When a vacancy–oxygen defect pair (VCa–OF) in calcium fluoride (CaF2) [Fm-3m, #225] (minimum-energy configuration at every charge state) is calculated with r²SCAN (remark: the supercell may bias an open shell's anisotropy; not checked against measurements), the triply degenerate eigenvalue of the elastic dipole tensor (q = -2, EF = Ev, > 0 for dilatation of the crystal) is 10.4 eV.